Relaxed structures from a DFT study of these cases:
- a Si dangling bond (backed by two O and one Si) with As in place of the Si near the interface of SiO2 on Si(001) (model 2)
- a Si dangling bond (backed by two O and one Si) near the interface of SiO2 on Si(001) (model 2)

They can include metastable forms and reference structures, such as a clean host or a free molecule. Learned potentials proposed many of the starting structures, and made any amorphous part.

A periodic cell (AsH5O84Si166, charge +2), relaxed in r2SCAN:
256
Lattice="12.1738 0 0 0 12.1738 0 0.0833 -0.0539 29.9199" pbc="T T T"
H 12.14 8.165 0.073
Si 9.071 6.925 0.203
Si 7.016 10.73 0.527
Si 4.112 5.234 0.667
O 7.861 7.908 0.682
Si 0.931 0.389 0.818
O 8.612 5.55 0.93
H 3.523 1.215 1.132
Si 10.067 2.986 1.092
O 3.874 6.783 1.079
Si 11.164 7.733 1.089
Si 4.91 1.742 1.214
Si 0.03 4.075 1.211
O 2.034 11.401 1.163
Si 10.903 11.624 1.263
Si 7.312 8.832 1.93
O 2.974 9.077 1.919
Si 6.145 0.032 2.207
Si 8.736 4.569 2.232
Si 1.134 2.315 2.3
Si 4.739 3.738 2.369
Si 3.542 7.629 2.426
Si 9.914 1.124 2.491
Si 12.055 6.043 2.46
Si 10.982 9.628 2.465
Si 2.506 10.546 2.468
Si 6.737 4.251 3.535
Si 5.594 7.982 3.527
Si 7.922 0.641 3.642
Si 9.02 9.171 3.635
Si 4.357 11.482 3.624
Si 2.96 2.984 3.678
Si 1.785 6.645 3.717
Si 10.275 5.437 3.825
Si 0.614 10.204 3.843
Si 11.644 1.798 3.876
Si 6.133 6.103 4.901
Si 3.679 1.144 4.984
Si 7.305 2.458 4.996
Si 9.637 7.326 5.043
Si 4.935 9.694 5.022
Si 8.483 10.974 5.029
Si 2.4 4.809 5.056
Si 0.037 12.085 5.14
Si 10.976 3.637 5.167
Si 1.221 8.403 5.17
Si 4.288 5.465 6.316
Si 1.891 0.555 6.421
Si 5.486 1.817 6.359
Si 9.106 3.022 6.429
Si 7.848 6.69 6.418
Si 11.486 7.874 6.442
Si 3.092 9.08 6.415
Si 6.696 10.35 6.423
Si 10.326 11.528 6.421
Si 0.617 4.258 6.493
Si 4.886 3.645 7.723
Si 6.087 -0.002 7.757
Si 9.733 1.183 7.772
Si 1.255 2.384 7.779
Si 8.506 4.861 7.769
Si 12.151 6.076 7.822
Si 3.678 7.251 7.753
Si 7.273 8.514 7.779
Si 10.933 9.708 7.794
Si 2.473 10.901 7.784
Si 7.915 0.581 9.123
Si 11.582 1.778 9.12
Si 3.068 3.035 9.12
Si 6.682 4.247 9.131
Si 1.824 6.714 9.132
Si 5.447 7.913 9.145
Si 9.095 9.115 9.142
Si 0.616 10.328 9.127
Si 4.28 11.57 9.134
Si 10.311 5.461 9.159
Si 3.664 1.2 10.502
Si 7.289 2.392 10.47
Si 10.953 3.599 10.464
Si 2.445 4.867 10.46
Si 6.102 6.094 10.482
Si 9.727 7.307 10.502
Si 1.22 8.524 10.523
Si 4.859 9.743 10.51
Si 8.521 10.939 10.504
Si 12.19 12.129 10.514
Si 9.114 2.973 11.816
Si 0.597 4.257 11.794
Si 4.261 5.489 11.822
Si 1.851 0.575 11.877
Si 5.483 1.799 11.874
Si 7.895 6.736 11.863
Si 11.535 7.949 11.866
Si 3.025 9.194 11.887
Si 6.685 10.372 11.853
Si 10.363 11.508 11.874
Si 1.249 2.446 13.145
Si 8.503 4.831 13.1
Si 12.121 6.072 13.136
Si 9.716 1.144 13.204
Si 4.908 3.668 13.176
Si 3.689 7.33 13.159
Si 7.352 8.6 13.235
Si 10.975 9.729 13.334
Si 6.033 12.132 13.268
Si 2.418 10.955 13.36
Si 1.78 6.759 14.394
Si 11.593 1.807 14.456
Si 3.077 3.052 14.507
Si 6.728 4.282 14.542
Si 10.265 5.444 14.473
Si 5.505 7.979 14.524
Si 7.877 0.534 14.591
Si 9.134 9.182 14.716
Si 4.264 11.519 14.749
Si 0.59 10.366 14.777
Si 2.565 5.002 15.693
Si 7.409 2.451 15.846
Si 10.97 3.614 15.777
Si 6.359 6.22 15.831
Si 9.405 7.129 15.887
Si 12.141 0.157 16.029
Si 3.668 1.293 15.963
Si 1.155 8.37 15.988
Si 4.85 9.591 16.121
Si 8.489 11.006 16.16
O 7.872 6.662 16.425
Si 0.611 4.493 16.945
Si 4.22 6.064 17.042
Si 11.488 7.304 17.146
Si 5.569 2.009 17.201
Si 9.349 2.611 17.201
Si 10.101 0.279 17.276
Si 1.795 0.918 17.344
Si 3.208 8.248 17.308
Si 6.739 10.002 17.529
O 12.134 5.865 17.588
O 5.326 3.381 18.035
H 2.172 11.966 18.235
O 6.013 0.898 18.286
Si 1.463 3.002 18.513
O 11.352 8.097 18.544
O 9.112 3.385 18.643
Si 4.271 4.414 18.701
O 3.007 8.535 18.91
O 2.903 3.596 19.013
Si 6.007 11.637 19.02
O 9.868 10.147 19.19
O 8.866 7.787 19.449
Si 10.471 11.633 19.438
O 6.254 7.095 19.491
Si 10.253 8.634 19.58
O 4.52 11.381 19.614
As 7.253 8.573 19.651
O 0.466 2.933 19.781
O 12.044 11.648 19.871
O 4.87 4.932 20.104
Si 8.887 3.204 20.25
O 7.066 11.671 20.252
O 7.881 1.965 20.486
Si 2.946 8.333 20.525
O 9.632 0.053 20.689
Si 5.38 6.356 20.676
O 2.315 0.022 20.783
O 10.305 2.868 20.939
Si 8.1 0.462 21.04
O 8.233 4.49 20.985
O 4.075 7.266 21.011
O 1.45 7.912 20.955
O 10.998 8.684 21
Si 3.65 11.283 20.975
Si 11.887 2.743 21.196
O 3.261 9.743 21.227
Si 0.746 12.085 21.183
Si 12.209 7.906 21.746
O 0.158 1.299 21.758
O 11.719 6.371 21.806
O 6.308 5.989 21.955
O 4.551 11.757 22.218
O 0.119 3.844 22.283
Si 7.34 4.779 22.324
O 0.667 10.965 22.316
H 7.888 0.352 22.484
O 6.586 3.406 22.763
Si 12.015 5.278 22.948
O 0.134 8.615 23.207
O 8.254 5.216 23.591
Si 12.229 10.193 23.581
O 1.164 5.768 23.713
Si 4.593 0.014 23.773
O 4.957 1.579 23.779
O 10.716 10.732 23.794
O 10.824 5.289 24.021
Si 6.118 2.634 24.112
O 3.139 11.903 24.423
Si 9.435 4.776 24.617
O 5.71 11.387 24.608
O 9.555 3.162 24.73
O 7.338 1.832 24.834
O 8.208 10.635 24.765
O 6.325 8.87 24.948
O 0.961 10.484 24.898
O 3.245 5.19 25.02
O 5.612 6.344 24.963
Si 9.729 11.084 25.027
O 5.514 3.737 25.116
O 9.675 0.525 25.24
Si 1.66 5.381 25.186
Si 6.727 10.384 25.334
Si 8.842 1.901 25.442
Si 4.751 5.088 25.51
Si 2.392 10.965 25.499
O 0.977 3.957 25.607
Si 6.055 7.595 25.883
O 3.32 9.695 25.881
O 9.214 5.443 26.08
O 1.287 6.596 26.198
O 10.302 10.166 26.231
O 2.916 2.416 26.556
O 7.39 7.241 26.725
O 0.453 1.537 26.825
Si 1.385 2.887 26.76
O 4.87 7.901 26.94
O 2.159 11.735 26.901
O 8.772 2.218 27.027
O 6.667 10.536 26.97
O 4.729 5.158 27.13
H 3.635 2.65 27.151
Si 8.284 6.015 27.27
Si 3.733 8.982 27.283
O 12.021 8.483 27.5
Si 1.097 7.414 27.581
Si 11.133 9.855 27.567
Si 0.904 0.211 27.673
O 7.313 4.808 27.772
O 2.43 8.278 27.931
O 12.006 11.191 27.866
O 5.439 2.912 28.087
O 1.16 3.672 28.144
Si 5.778 4.506 28.154
O 5.498 0.285 28.267
O 4.411 10.043 28.323
Si 5.821 10.859 28.336
O 9.284 0.131 28.501
Si 8.876 1.701 28.534
O 9.159 6.579 28.523
O 0.92 6.266 28.737
O 10.011 9.76 28.768
Si 5.867 1.664 29.035
O 1.27 0.724 29.177
O 7.46 1.796 29.307
Si 1.317 4.774 29.286
O 9.882 2.618 29.411
O 5.499 5.113 29.622
Si 9.392 11.066 29.574
O 2.879 4.711 29.771

A periodic cell (AsH5O84Si166), relaxed in HSE06:
256
Lattice="12.1738 0 0 0 12.1738 0 0.0833 -0.0539 29.9199" pbc="T T T"
H 12.099 8.156 0.07
Si 9.047 6.938 0.231
Si 7.03 10.741 0.553
Si 4.106 5.25 0.687
O 7.835 7.92 0.692
Si 0.933 0.401 0.839
O 8.597 5.566 0.954
Si 10.052 3.005 1.113
O 3.891 6.798 1.09
Si 11.144 7.744 1.111
H 3.526 1.223 1.17
Si 4.914 1.751 1.246
Si 0.011 4.095 1.239
O 2.045 11.425 1.172
Si 10.912 11.635 1.286
O 2.987 9.097 1.907
Si 7.311 8.841 1.96
Si 6.153 0.045 2.228
Si 1.129 2.334 2.307
Si 8.734 4.586 2.257
Si 4.741 3.755 2.383
Si 3.544 7.651 2.435
Si 9.923 1.145 2.5
Si 12.045 6.064 2.483
Si 10.992 9.645 2.485
Si 2.515 10.559 2.474
Si 5.588 8.005 3.527
Si 6.737 4.268 3.552
Si 9.029 9.186 3.635
Si 4.357 11.492 3.627
Si 7.931 0.657 3.65
Si 2.957 3.002 3.685
Si 1.793 6.674 3.713
Si 10.271 5.456 3.84
Si 0.636 10.216 3.841
Si 11.649 1.811 3.886
Si 6.13 6.125 4.906
Si 3.679 1.161 4.98
Si 7.308 2.474 5.001
Si 4.94 9.715 5.032
Si 8.492 10.992 5.029
Si 2.391 4.834 5.055
Si 9.636 7.35 5.056
Si 0.048 12.103 5.135
Si 10.973 3.652 5.169
Si 1.222 8.425 5.179
Si 4.29 5.477 6.31
Si 1.896 0.56 6.419
Si 5.486 1.827 6.355
Si 9.112 3.03 6.432
Si 7.855 6.701 6.412
Si 11.5 7.885 6.438
Si 3.103 9.091 6.41
Si 6.706 10.359 6.415
Si 10.336 11.536 6.409
Si 0.619 4.269 6.491
Si 6.096 0.012 7.742
Si 4.882 3.658 7.716
Si 3.681 7.267 7.747
Si 9.74 1.19 7.763
Si 1.252 2.396 7.77
Si 8.501 4.87 7.767
Si 12.143 6.087 7.819
Si 7.279 8.528 7.772
Si 10.938 9.726 7.783
Si 2.483 10.918 7.775
Si 7.922 0.582 9.11
Si 11.586 1.776 9.114
Si 3.069 3.036 9.112
Si 6.688 4.247 9.123
Si 1.834 6.713 9.119
Si 5.464 7.914 9.131
Si 9.109 9.117 9.124
Si 0.622 10.331 9.112
Si 4.292 11.571 9.119
Si 10.319 5.46 9.153
Si 3.669 1.203 10.487
Si 7.29 2.388 10.46
Si 10.946 3.597 10.456
Si 2.444 4.872 10.45
Si 6.102 6.097 10.471
Si 9.727 7.315 10.487
Si 1.226 8.533 10.501
Si 4.87 9.755 10.484
Si 8.528 10.944 10.485
Si 12.196 12.133 10.503
Si 9.12 2.96 11.801
Si 0.603 4.249 11.777
Si 4.276 5.48 11.806
Si 7.912 6.728 11.845
Si 11.546 7.937 11.846
Si 6.696 10.367 11.831
Si 1.859 0.566 11.864
Si 5.486 1.79 11.858
Si 3.045 9.186 11.856
Si 10.366 11.501 11.86
Si 1.248 2.441 13.126
Si 8.503 4.82 13.079
Si 12.124 6.067 13.117
Si 3.691 7.335 13.124
Si 9.715 1.136 13.193
Si 4.907 3.656 13.162
Si 7.352 8.602 13.204
Si 10.983 9.722 13.311
Si 2.43 10.945 13.334
Si 6.034 12.124 13.251
Si 11.598 1.793 14.434
Si 10.274 5.42 14.448
Si 1.804 6.738 14.357
Si 3.082 3.039 14.478
Si 6.744 4.262 14.513
Si 5.519 7.958 14.491
Si 7.875 0.517 14.573
Si 9.136 9.165 14.684
Si 4.264 11.501 14.733
Si 0.603 10.346 14.751
Si 2.546 4.984 15.666
Si 7.402 2.433 15.832
Si 10.969 3.593 15.764
Si 6.361 6.204 15.79
Si 9.404 7.111 15.843
Si 3.663 1.286 15.938
Si 12.154 0.145 15.997
Si 1.162 8.345 15.95
Si 4.852 9.564 16.092
Si 8.494 10.989 16.128
O 7.875 6.648 16.391
Si 0.611 4.488 16.921
Si 4.229 6.042 16.994
Si 11.487 7.288 17.096
Si 10.108 0.264 17.227
Si 5.558 2 17.172
Si 9.349 2.589 17.168
Si 1.791 0.927 17.322
Si 3.21 8.216 17.269
Si 6.737 9.995 17.503
O 12.115 5.853 17.562
O 5.313 3.366 18.016
H 2.158 11.98 18.221
O 5.989 0.889 18.267
Si 1.462 3.017 18.487
O 11.349 8.089 18.494
O 9.114 3.342 18.63
Si 4.27 4.417 18.663
O 3.002 8.493 18.88
O 2.899 3.614 18.995
Si 6.007 11.633 18.992
O 9.903 10.146 19.171
O 8.868 7.805 19.422
Si 10.489 11.638 19.388
O 6.262 7.112 19.477
Si 10.265 8.626 19.537
As 7.258 8.59 19.613
O 4.534 11.371 19.621
O 0.493 2.956 19.783
O 12.056 11.674 19.849
O 4.878 4.936 20.067
Si 8.901 3.19 20.231
O 7.074 11.675 20.218
O 7.894 1.963 20.512
Si 2.949 8.308 20.49
O 9.644 0.056 20.637
Si 5.39 6.353 20.639
O 2.323 0.008 20.789
O 10.323 2.874 20.921
O 1.461 7.883 20.948
Si 8.117 0.445 21.01
O 8.251 4.477 20.974
O 4.085 7.258 20.993
O 11.012 8.655 20.958
Si 3.651 11.261 20.965
Si 11.903 2.758 21.18
O 3.249 9.723 21.189
Si 0.748 12.1 21.163
O 0.18 1.316 21.744
Si 12.216 7.899 21.724
O 11.719 6.371 21.822
O 6.318 5.978 21.922
O 4.538 11.707 22.229
O 0.109 3.848 22.291
Si 7.348 4.773 22.298
O 0.636 10.988 22.3
H 7.921 0.297 22.453
O 6.589 3.407 22.748
Si 12.004 5.277 22.96
O 0.131 8.632 23.175
O 8.252 5.207 23.575
Si 12.225 10.204 23.564
O 4.98 1.558 23.743
O 1.145 5.765 23.736
Si 4.603 -0.003 23.768
O 10.713 10.73 23.809
O 10.808 5.291 24.028
Si 6.112 2.637 24.09
O 3.157 11.912 24.441
Si 9.418 4.785 24.623
O 5.721 11.379 24.607
O 7.33 1.862 24.838
O 9.546 3.175 24.755
O 8.209 10.622 24.791
O 0.975 10.492 24.866
O 3.226 5.221 25.036
O 5.601 6.345 24.966
O 6.324 8.867 24.971
Si 9.725 11.088 25.038
O 5.468 3.736 25.069
O 9.654 0.531 25.227
Si 1.643 5.398 25.21
Si 6.725 10.381 25.357
Si 8.831 1.91 25.453
Si 4.736 5.089 25.503
Si 2.386 10.979 25.501
O 0.97 3.977 25.642
Si 6.036 7.59 25.896
O 3.304 9.712 25.903
O 9.18 5.462 26.078
O 1.265 6.619 26.209
O 10.307 10.187 26.244
O 2.904 2.444 26.573
O 7.358 7.233 26.75
Si 1.376 2.908 26.795
O 0.444 1.56 26.855
O 4.838 7.898 26.932
O 2.135 11.758 26.889
O 8.77 2.206 27.037
O 6.653 10.544 26.984
O 4.734 5.14 27.118
H 3.618 2.63 27.187
Si 8.263 6.014 27.292
Si 3.722 8.991 27.298
O 12.013 8.504 27.512
Si 1.082 7.429 27.599
Si 11.125 9.875 27.589
Si 0.897 0.228 27.692
O 7.297 4.798 27.774
O 2.417 8.29 27.938
O 12.004 11.206 27.871
O 5.417 2.903 28.102
O 1.161 3.69 28.175
Si 5.763 4.493 28.162
O 5.482 0.279 28.293
O 4.42 10.033 28.335
Si 5.826 10.858 28.37
O 9.289 0.152 28.532
O 9.13 6.577 28.543
Si 8.868 1.712 28.555
O 0.908 6.277 28.742
O 10.005 9.788 28.779
Si 5.849 1.659 29.06
O 1.271 0.726 29.189
O 7.442 1.799 29.302
Si 1.301 4.794 29.321
O 9.851 2.65 29.426
O 5.474 5.115 29.614
Si 9.396 11.089 29.609
O 2.861 4.743 29.801
